Simulation summary

## SnSi₂O₆ in C222, no. 21, C222 site ordering, fraction of unlike pairs = 33%
SevenNet-0 (machine-learned potential) results
configurational energy relative to the ordered C222 structure containing 67% unlike pairs: 24.05 meV/atom